{"compound": "Cu6ScSi2", "space_group": "P4/mmm", "method": "r2SCAN meta-GGA", "bulk modulus B [GPa]": 140}
{"compound": "TeSe3O", "space_group": "P1", "method": "r²SCAN+rVV10", "bulk modulus B [GPa]": 12}